In3Ce2Li in P63/mmc, #194 | DFT-r2SCAN | Li–In nearest-neighbor distance 2.92 angstrom | dNN(Ce–Ce) 3.07 angstrom